Calculated properties

triclinic C16H11NO2 (No. 2); r2SCAN+rVV10; number of electrons in occupied 2p states per C atom: 2.7; occupied C 2p band centre relative to the VBM: -4.97 eV; number of electrons in occupied 1s states per H atom: 0.7; occupied H 1s band centre relative to the VBM: -5.93 eV; number of electrons in occupied 2p states per O atom: 4.4; occupied O 2p band centre relative to the VBM: -4.67 eV